First-principles data

We ran DFT-r2SCAN on a Ga atom (bonded to 4 O; 3.32 Å from the defect) at interstitial H (charge -1; as H on metal; nearest metals Ga at 1.6 Å, Ga at 3.3 Å, Zn at 3.5 Å, Zn at 3.5 Å and Ga at 3.6 Å) in a-InGaZnO$_4$ at a low density of 4.75 g/cm³ (remark: such values missed their lab check; a learned potential made the glass; usually not the lowest form at this charge; includes a lasting rearrangement of the glass) and found that its quadrupole coupling C_Q of ⁷¹Ga is 15.0 MHz and its field-gradient asymmetry η is 0.80.